Simulation summary

a-SiO2 with a surface OH coverage of 4.1 per nm², reaction OH* + Hhfac → hfac* + H2O (Hhfac = hexafluoroacetylacetone (enol)), cell footprint 1.45 nm², gas pressure set to 10 Pa
functional: transition-state theory on ωB97M-V//r2SCAN+rVV10
remark: r2SCAN+rVV10 missed its lab check on sticking probabilities; one patch of a glass that a learned potential made; the slab has a lower form
log10 of net reaction events per site per second at 150 °C, disregarding competing reactions: -7.9
log10 of net reaction events per site per second at 250 °C, disregarding competing reactions: -7.1
log10 of net reaction events per site per second at 350 °C, disregarding competing reactions: -6.5
log10 of net reaction events per site per second at 450 °C, disregarding competing reactions: -6.1

(001)-oriented polar orthorhombic Hf0.5Zr0.5O2 (space group Pca2_1) between short-circuited titanium-terminated TiN(111) electrodes, 8 cation planes thick, ordered alloy, rock-salt TiN strained to fit the film, abrupt single-domain model, polarization counted from cubic fluorite, polarized from bottom to top, with one O vacancy between cation planes 6 and 7 from the bottom, on a site that is fourfold in the bulk, one per 79 Å², neutral cell
functional: RPBE on r2SCAN+rVV10 geometries
remark: not checked against measurements; the film became distorted at an interface
uncorrected E_vac relative to O2 at 0 K: 5.13 eV

amorphous In-Ga-Zn oxide (In:Ga:Zn = 2:2:1), O atom (bonded to 3 In and 1 Zn; 3.65 Å from the defect) at interstitial H (charge -1; as a hydroxyl; nearest metals Ga at 2.7 Å, Zn at 2.7 Å, In at 2.9 Å, In at 2.9 Å and In at 3.1 Å)
functional: r²SCAN
remark: not checked against measurements; a learned potential made the glass; metals trap two of the electrons, and in HSE06 such forms are almost never as stable as charge +1; without the cell's charged background, about 0.2 eV higher per unit of positive charge; with the core hole its sign may differ
initial-state O 1s core-level binding energy shift relative to the O average in the defect-free film: 0.06 eV
defect-induced initial-state shift in the O 1s binding energy of the same atom: -0.14 eV

cyclo[C(CH2CH3)CH2CH2CH2CH] adsorbed on the mixed Ru/Si-terminated (110) surface of CsCl-type RuSi
functional: rev-vdW-DF2
adsorption-induced change in zero-point energy: 0 eV
Bader net charge Q_ads: -0.10 e
work function change upon adsorption at one adsorbate per 0.97 nm²: -1.02 eV
highest unscaled harmonic adsorbate frequency ω_max: 3037 cm^-1